| Formula | Space group | Functional | Remark | E_f [eV/atom] | measured |
|---|---|---|---|---|---|
| beta-FeB | - | DFT (PBE) | doubtful: it includes the strain energy of another functional's geometry | -0.36 | formation enthalpy -71.1 kJ/mol (orthorhombic, 298.15 K) |
| Zn4SSeTe2 | R3m | DFT (PBEsol) | - | -0.52 | - |
| VMnAl₂B₂ | Amm2 | DFT-LDA | doubtful: it includes the strain energy of another functional's geometry | -0.49 | - |
| ordered Hf₀.₅Zr₀.₅TaS₄ | P2/m | PET-OMAD-S (machine-learned potential) | doubtful: it includes the strain energy of another functional's geometry | -1.32 | - |